Zn3Pt4Zr (space group Pmma)
functional: DFT-r2SCAN
zirconium 4d occupation number per atom: 3.1
EF-referenced center of mass of the occupied Zr 4d partial DOS: -3.57 eV
platinum 5d occupation number per atom: 9.1
EF-referenced center of mass of the occupied Pt 5d partial DOS: -3.68 eV
zinc 3d occupation number per atom: 10
EF-referenced center of mass of the occupied Zn 3d partial DOS: -7.56 eV

Ru5NiSc6 (space group Immm)
functional: DFT-r2SCAN
reflectivity (450 nm): 38 %
reflectivity (550 nm): 42 %
reflectivity (633 nm): 39 %
reflectivity (650 nm): 40 %

Ni3Fe (space group P4/mmm)
functional: DFT-r2SCAN
E_f: -0.04 eV atom⁻¹

Zr2Ti5Co2Pd (space group P4/mbm)
functional: DFT-r2SCAN
mean Bader charge on zirconium atoms: 0.62 e
mean Bader charge on titanium atoms: 1.00 e
mean Bader charge on cobalt atoms: -2.16 e
mean Bader charge on palladium atoms: -1.90 e

AlMn3Sc2 (space group C2)
functional: DFT-r2SCAN
volume: 17.6 Å^3/atom

Rh3Ta2Mg (space group P4/mmm)
functional: DFT-r2SCAN
bare conduction-electron plasma energy Ep: 4.90 eV
lowest unscreened intraband plasma energy over electric-field directions: 4.21 eV
lowest plasmon energy ħω_pl: 14.11 eV
−ε′/ε″ (633 nm): 0.02
total solar absorptance of an opaque surface: 38 %
luminous transmittance of a 10 nm thick film: 22 %

LiNiPO4 (space group Pnma)
functional: r2SCAN+U
energy above the convex hull: 0.0 meV atom⁻¹
crystal density: 3.88 g/cc

AlHSe (space group Pnnm)
functional: r2SCAN+rVV10
minimum Al–H interatomic distance: 1.57 angstrom
minimum Al–Se interatomic distance: 2.43 angstrom